formula & space group & observed & functional & result \\
\hline
hexagonal SrPd2Ga3 & #191 & - & r2SCAN & mass density 7.58 g/cm^3; signed distance to the hull of all other phases (positive above) 61 meV atom⁻¹; cohesive energy (E_coh) 3.73 eV atom⁻¹; density of states at the Fermi level 0.49 per eV per atom \\
DyZnPO & R-3m & - & r2SCAN & mass density 6.98 g/cm^3; signed distance to the hull of all other phases (positive above) -46 meV atom⁻¹ \\
orthorhombic ZnInGaO4 & #63 & ZnInGaO4 (R-3m): density 6.1 g/cm³ (single crystal, epitaxial film, X-ray reflectivity) & r2SCAN & mass density 6.25 g/cm^3; signed distance to the hull of all other phases (positive above) 62 meV atom⁻¹; cohesive energy (E_coh) 4.42 eV atom⁻¹ \\
tetragonal MgBeSi2P4 & #82 & - & r2SCAN+rVV10 & mass density 2.37 g/cm^3; signed distance to the hull of all other phases (positive above) 54 meV atom⁻¹; cohesive energy (E_coh) 4.12 eV atom⁻¹ \\
VO(AsO4) & P21/c & - & r2SCAN & mass density 4.01 g/cm^3; signed distance to the hull of all other phases (positive above) 6 meV atom⁻¹; cohesive energy (E_coh) 4.93 eV atom⁻¹ \\
chalcopyrite MgSiSb2 & - & - & r2SCAN & mass density 4.07 g/cm^3; signed distance to the hull of all other phases (positive above) 96 meV atom⁻¹; cohesive energy (E_coh) 2.98 eV atom⁻¹ \\
cubic Rh2CrIn & #225 & - & r2SCAN & mass density 10.18 g/cm^3; signed distance to the hull of all other phases (positive above) 17 meV atom⁻¹; cohesive energy (E_coh) 4.51 eV atom⁻¹; density of states at the Fermi level 1.08 per eV per atom \\
monoclinic LuTiO3Br & #12 & - & r2SCAN & mass density 6.39 g/cm^3; signed distance to the hull of all other phases (positive above) 0 meV atom⁻¹; cohesive energy (E_coh) 6.39 eV atom⁻¹ \\